Computed values

- Ba2 Bi1 Nb1 O6 [I4/m], Ti_Nb, site fraction 1/4: PET-OMat-S (machine-learned potential) substitution energy 0.07 eV
- Ag1 Au1 In1 [P3m1], Zn_In (site 4 of 4), site fraction 1/16: LDA (remark: doubtful: it includes the strain energy of another functional's geometry) substitution energy -0.16 eV
- Sr2MgPd4Si3 [P-4m2], Pb substituting for Si (4-fold site), 1 in 12: r²SCAN substitution energy 0.11 eV
- Bi2 Ca2 O7 [Imma], Mo_Bi (site 2 of 2), site fraction 1/8: mBEEF (remark: doubtful: it includes the strain energy of another functional's geometry) substitution energy -4.69 eV
- YCuOSe [P4/nmm], Zn substituting for Cu, 1 in 8: vdW-DF3-opt1 (remark: doubtful: it includes the strain energy of another functional's geometry) substitution energy 1.11 eV
- Ca1 Cu2 Si1 [P63/mmc], Pt_Cu, site fraction 1/16: optB88-vdW (remark: doubtful: it includes the strain energy of another functional's geometry) substitution energy -1.14 eV
- wurtzite CdS [P63mc], Re substituting for Cd, 1 in 18: LDA (remark: doubtful: it includes the strain energy of another functional's geometry) substitution energy 4.21 eV
- Bi1 La6 O12 [R-3], N_O (next to 1 Bi), site fraction 1/24: GGA-PBEsol substitution energy 5.00 eV
- In1 Ni2 O4 [I41/amd], S_O, site fraction 1/16: GGA-PBEsol substitution energy 1.83 eV
- Al2 Hf1 Pd3 [P-3m1], Au_Pd (next to 7 Al, 1 Hf and 6 Pd), site fraction 1/18: r2SCAN-L (remark: doubtful: it includes the strain energy of another functional's geometry) substitution energy 0.99 eV
- beta-Nb2C, Mn_Nb, site fraction 1/18: MACE-MPA-0 (machine-learned potential) substitution energy 0.93 eV
- Al3 Rh2 Ru1 [P4/mmm], Pb_Al (8-fold site), site fraction 1/12: AM05 (remark: doubtful: it includes the strain energy of another functional's geometry) substitution energy 3.69 eV
- Ag4CdGe2S7 [Cc], B substituting for Ge (site 2 of 2), 1 in 4: GGA-PBEsol substitution energy 0.60 eV
- Ge1 Pt2 Y1 [Pnma], Al_Ge, site fraction 1/8: vdW-DF-cx (remark: doubtful: it includes the strain energy of another functional's geometry) substitution energy -0.65 eV
- Hg1 Te2 Zn1 [Pmn21], Sb_Te (next to 3 Hg and 1 Zn), site fraction 1/16: r²SCAN substitution energy 1.11 eV
- Fe1 Ir3 [Pm-3m], Sn_Ir, site fraction 1/24: r2SCAN+rVV10 (remark: doubtful: it includes the strain energy of another functional's geometry) substitution energy 0.27 eV
- Ag [Fm-3m], Ru_Ag, site fraction 1/27: GGA-PBEsol (remark: doubtful) substitution energy 1.93 eV
- Al1 Au4 Ga3 La2 [C222], Pd_Au (site 2 of 3), site fraction 1/12: r²SCAN substitution energy -0.29 eV
- CaAu2Al [R-3m], Mg substituting for Ca, 1 in 8: GGA-PBEsol substitution energy 1.13 eV
- HfRhGe [P31m], Zn substituting for Ge (next to 3 Hf and 6 Rh), 1 in 9: HSE06 substitution energy 0.84 eV
- chalcopyrite CdGeAs2, N_As, site fraction 1/16: LDA (remark: doubtful: it includes the strain energy of another functional's geometry) substitution energy 0.59 eV
- Ge1 Ta1 Y1 [P4/nmm], Sb_Ge, site fraction 1/8: HSE06 substitution energy 0.04 eV
- La2ScTaO7 [Imma], Cd substituting for Sc, 1 in 4: HSE06 (remark: doubtful: it includes the strain energy of another functional's geometry) substitution energy 8.81 eV
- B2 PdCu, Ta_Cu, site fraction 1/16: HSE06 substitution energy -2.38 eV
- Ta8 V1 [I4/mmm], Hf_Ta (14-fold site), site fraction 1/24: HSE06 (remark: doubtful: it includes the strain energy of another functional's geometry) substitution energy 0.43 eV
- Au4 Ge3 Mg1 Sr2 [C222], Sn_Ge (4-fold site), site fraction 1/9: HSE06 (remark: doubtful: it includes the strain energy of another functional's geometry) substitution energy -0.37 eV
- Al1 Ga7 N5 P3 [P3m1], O_N (site 5 of 5), site fraction 1/15: vdW-DF2 (remark: doubtful: it includes the strain energy of another functional's geometry) substitution energy -2.17 eV
- Cl6 In1 Na3 [R-3], Se_Cl, site fraction 1/18: SCAN (remark: doubtful: it includes the strain energy of another functional's geometry) substitution energy 2.87 eV
- PdTe2 [P-3m1], Al substituting for Pd, 1 in 9: AM05 (remark: doubtful: it includes the strain energy of another functional's geometry) substitution energy 0.44 eV
- 4Hb-TaSe2 [P63/mmc], Cl_Se (site 1 of 2), site fraction 1/24: rVV10 substitution energy -0.85 eV
- Hf2TaNbGe2 [Immm], Sc substituting for Hf, 1 in 10: GGA-PBEsol substitution energy 0.00 eV
- zinc-blende InSb [F-43m], Ge_In, site fraction 1/16: SCAN (remark: doubtful: it includes the strain energy of another functional's geometry) substitution energy 0.96 eV